Computed values

r2SCAN+D4 predicts that C₁₈H₄F₄N₄Se₄ [P-1, no. 2] (remark: doubtful) has an electron band mass of 2.09 m₀.

DFT (LDA) predicts that MgAu2Ga [Fm-3m] (remark: doubtful) has an average Fermi velocity of 10.45 10⁵ m/s.

DFT-r2SCAN predicts that InScS₂ [P6₃/mmc, no. 194] (under biaxial strain of -0.5% in the (10-10) plane) has a cell volume per atom of 22.4 Å³/atom.

N12 predicts that NpSi₂ [C2/c, no. 15] has a magnetic moment of 0.00 Bohr magnetons per atom.

MACE-MPA-0 (machine-learned potential) predicts that V3Mo3Ge2 [Pmm2] has a cell volume per atom of 14.4 Å³/atom.

DFT (LDA) gives NbTa₃K₄O₁₂ [Im-3m, no. 229] (remark: doubtful) a directionally averaged hole effective mass (harmonic mean) of 1.450 m₀.

PET-OMAD-S (machine-learned potential) gives PtVTi₂N [P4/mmm, no. 123] a bulk modulus B of 212 GPa.

DFT-PBEsol predicts that TiCd3 [Pmmn] has a mean density of states in a window of roughly ±0.2 eV centred on E_F of 0.902 states/eV per atom.

DFT-HSE06 predicts that RuLaSr₂O₆ [P-1, no. 2] has a calculated energy band gap of 2.27 eV.

TPSS gives SnLa₂I₂ [R-3m, no. 166] (remark: doubtful: the gap is so narrow that the bands may be inverted) a directionally averaged hole effective mass (harmonic mean) of 0.668 m₀.

DFT-HSE06 predicts that Au3Al [Immm] has a calculated energy band gap of 0.00 eV.

DFT-PBEsol predicts that In₂LiAsS₂ [I-4m2, no. 119] has an elastic Debye temperature θ_D of 245.7 K.

GW (G₀W₀@r2SCAN) predicts that trirutile-type TiLi₂F₆ has a calculated energy band gap of 8.77 eV.

DFT-r2SCAN gives ZnAl4As4S [R3m] an elastic Debye temperature θ_D of 396.4 K.

DFT-r2SCAN gives NiY₂O₄ [I4/mmm, no. 139] a maximum local spin moment of 1.508 Bohr magnetons.

MS2 gives CoCr [P-6m2, no. 187] a calculated energy band gap of 0.00 eV.

r2SCAN+D4 predicts that AlGa₃AsSb₃ [R3m, no. 160] (remark: doubtful: it includes the strain energy of another functional's geometry) has a formation enthalpy of -0.25 eV per atom.

DFT-PBEsol gives NbCuO₃ [P2₁/c, no. 14] (under biaxial strain of +2% in the (001) plane) an absorption edge at α = 10 μm⁻¹ of 1.497 eV, a power reflection coefficient at 589 nm of 37.63 %, a refractive index at a wavelength of 589 nm of 3.346, an extinction coefficient at 589 nm of 1.603, a refractive index at a wavelength of 193 nm of 1.826 and an extinction coefficient at 193 nm of 1.442.

PET-OMat-S (machine-learned potential) gives NCl [F-43m, no. 216] (remark: doubtful: it includes the strain energy of another functional's geometry) a total-energy difference E − E_P-1 of 2636 meV/atom.

DFT-PBEsol gives Mg2CdZnO4 [Cmmm] a cell volume per atom of 10.5 Å³/atom.

PET-MAD-S 1.6 (machine-learned potential) predicts that La2C2As4ClF [Pm] has a formation enthalpy of -0.78 eV per atom.

rev-vdW-DF2 gives PdMnO₄ [C2/m, no. 12] a formation enthalpy of -1.13 eV per atom.

DFT (LDA) gives Ca2HgO3 [Immm] a formation enthalpy of -2.34 eV per atom.

PET-MAD-S 1.6 (machine-learned potential) gives NiSrBaSbO₆ [F-43m, no. 216] (under biaxial strain of -2% in the (001) plane) a total energy per atom referenced to zero strain of 6.908 meV/atom and a mean in-plane stress σ_∥ (positive = tensile) of -4.440 GPa.

DFT-HSE06 gives CdS [P3m1, no. 156] (in the HgS lattice) an electron band mass of 0.17 m₀. Experimentally, unstrained CdS (P63mc) has an electron mass of 0.2 m_e (0 K).

DFT-r2SCAN predicts that In₆GaAlN₆P₂ [Cm, no. 8] has a cell volume per atom of 16.4 Å³/atom.

SevenNet-0 (machine-learned potential) predicts that Au₆TaMg [P4/mmm, no. 123] has a cell volume per atom of 17.8 Å³/atom.

HSE06+D3 gives tetradymite-type Bi₂Te₂Se (-0.75% strain applied along the [1-100] axis) a calculated energy band gap of 0.66 eV. In the lab, Bi2Te2Se (R-3m) shows a band gap of 0.3 eV (n-type).

DFT-r2SCAN gives ScCsTe₂ [Ama2, no. 40] (remark: doubtful) a directionally averaged hole effective mass (harmonic mean) of 1.639 m₀.

MS2 predicts that MnLi₂SiSe₄ [I-42m, no. 121] (under biaxial strain of +2.25% in the (001) plane) has a magnetic moment of 0.62 Bohr magnetons per atom.

DFT-PBEsol predicts that PtSrGe [P2₁3, no. 198] has a formation enthalpy of -0.89 eV per atom.

v2-sregTM gives Ni₂Ta [Cmmm, no. 65] a calculated energy band gap of 0.00 eV.